Task: estimate the rVV10 result for Si₂H₂Cl₄ (#14) (at 2 GPa).
Answer: lowest Γ-point phonon frequency excluding acoustic modes (imaginary reported as negative) 49.12 cm-1

Task: estimate the PET-OMAD-S (machine-learned potential) result for ZrV₂N (#65).
Answer: lowest Γ-point phonon frequency excluding acoustic modes (imaginary reported as negative) 189.3 cm-1

Q: What does PET-MAD-S 1.6 (machine-learned potential) give for Sr₃Cd₄Si₂ (#12)?
A: The lowest Γ-point phonon frequency excluding acoustic modes (imaginary reported as negative) is 29.57 cm-1.

Task: estimate the PBEsol result for RhAg₃Cu₄ (#139).
Answer: lowest Γ-point phonon frequency excluding acoustic modes (imaginary reported as negative) 108.2 cm-1

Task: estimate the PBEsol result for RuPd3Ir2Si3 (Amm2).
Answer: lowest Γ-point phonon frequency excluding acoustic modes (imaginary reported as negative) 63.26 cm-1

Q: What does PET-OMat-S (machine-learned potential) give for Fe₅Pt₆Co (#65)?
A: The lowest Γ-point phonon frequency excluding acoustic modes (imaginary reported as negative) is 70.91 cm-1.

Q: What does MACE-MPA-0 (machine-learned potential) give for MgCd₃SeTe₃ (#38)?
A: The lowest Γ-point phonon frequency excluding acoustic modes (imaginary reported as negative) is 27.59 cm-1.

Task: estimate the r2SCAN result for RhPt₃ (#221) (+2.4% biaxial strain in the (001) plane).
Answer: lowest Γ-point phonon frequency excluding acoustic modes (imaginary reported as negative) 108.7 cm-1

Task: estimate the SevenNet-0 (machine-learned potential) result for PdNi₂SnIn₆ (#6) (remark: doubtful: it relaxed to a cell whose proportions differ from the given one's by over 8%).
Answer: lowest Γ-point phonon frequency excluding acoustic modes (imaginary reported as negative) 39.80 cm-1

Q: What does PBEsol give for PbAuF₅ (#2)?
A: The lowest Γ-point phonon frequency excluding acoustic modes (imaginary reported as negative) is -59.64 cm-1.

Q: What does PET-MAD-S 1.6 (machine-learned potential) give for Nb4VB6 (Cmmm)?
A: The lowest Γ-point phonon frequency excluding acoustic modes (imaginary reported as negative) is 132.0 cm-1.

Task: estimate the PET-OMat-S (machine-learned potential) result for In₂Ga₃Al₃P₈ (#156).
Answer: lowest Γ-point phonon frequency excluding acoustic modes (imaginary reported as negative) 32.82 cm-1

Task: estimate the LDA result for BaSrLi₂P₂ (#164).
Answer: lowest Γ-point phonon frequency excluding acoustic modes (imaginary reported as negative) 79.25 cm-1

Q: What does PET-OMat-S (machine-learned potential) give for MgCuZn₂Se₄ (#121)?
A: The lowest Γ-point phonon frequency excluding acoustic modes (imaginary reported as negative) is 69.12 cm-1.

Q: What does PET-OMat-S (machine-learned potential) give for PbMgSn2SeS3 (Cm)?
A: The lowest Γ-point phonon frequency excluding acoustic modes (imaginary reported as negative) is 45.11 cm-1.

Q: What does PET-OMat-S (machine-learned potential) give for InGa₂BSb₄ (#160)?
A: The lowest Γ-point phonon frequency excluding acoustic modes (imaginary reported as negative) is 31.81 cm-1.

Task: estimate the PBEsol result for MgIr₂Sn₂ (#164).
Answer: lowest Γ-point phonon frequency excluding acoustic modes (imaginary reported as negative) 75.91 cm-1

Task: estimate the r2SCAN result for Tl₄Bi₃Sb (#139).
Answer: lowest Γ-point phonon frequency excluding acoustic modes (imaginary reported as negative) -71.58 cm-1

Q: What does PBEsol give for CaPdGa2Ge (I4mm)?
A: The lowest Γ-point phonon frequency excluding acoustic modes (imaginary reported as negative) is 94.32 cm-1.

Q: What does PBEsol give for Fe₃RhSi₄ (#146)?
A: The lowest Γ-point phonon frequency excluding acoustic modes (imaginary reported as negative) is 175.7 cm-1.

Q: What does PBEsol give for Mn₃Si₂ (#166)?
A: The lowest Γ-point phonon frequency excluding acoustic modes (imaginary reported as negative) is 150.2 cm-1.

Task: estimate the PET-OMat-S (machine-learned potential) result for CoPtCu₆ (#187).
Answer: lowest Γ-point phonon frequency excluding acoustic modes (imaginary reported as negative) 90.79 cm-1

Task: estimate the r2SCAN+D3(BJ) result for C₃₀H₁₀F₆N₂O₄S₂ (#14) (at 4 GPa).
Answer: lowest Γ-point phonon frequency excluding acoustic modes (imaginary reported as negative) 49.87 cm-1

Task: estimate the PBEsol result for Ti₃SnO (#221).
Answer: lowest Γ-point phonon frequency excluding acoustic modes (imaginary reported as negative) 132.2 cm-1